{"formula": "amorphous InGaZnO4", "case": "O atom (bonded to 1 In, 1 Ga and 1 Zn; to 1 In, 1 Ga and 2 Zn without the defect; 3.54 Å from the defect) at interstitial H (charge -1; as a hydroxyl; nearest metals Zn at 2.4 Å, Ga at 2.4 Å, Zn at 2.5 Å, In at 2.7 Å and In at 2.8 Å)", "xc": "r2SCAN", "remark": "such values missed their lab check; a learned potential made the glass; metals trap two of the electrons, and in HSE06 such forms are almost never as stable as charge +1", "nuclear quadrupole coupling constant C_Q of ¹⁷O [MHz]": 4.72, "EFG asymmetry parameter η": 0.34}